First-principles data

At the r²SCAN level, Pt$_3$Ag$_5$ intermetallic (space group Cmmm) (applied [100]–[010] shear of +4.5%) shows a density of states within about 0.2 eV of the Fermi level of 0.417 states/eV per atom, an energy relative to the unstrained cell of 5.795 meV/atom and a shear stress of 2.546 GPa.

At the GGA-PBEsol level, NiGe (space group I4/mmm) shows an energy of formation of -0.23 eV per atom.

According to GW (G0W0 from PBEsol), MgAu$_2$Ga intermetallic (space group Fm$\bar{3}$m) has a calculated band gap of 0.00 eV.

According to GGA-PBEsol, rubidium potassium niobium oxide (Rb$_2$KNbO$_4$) (space group I$\bar{4}$2m) has a volume of 23.0 Å³ per atom.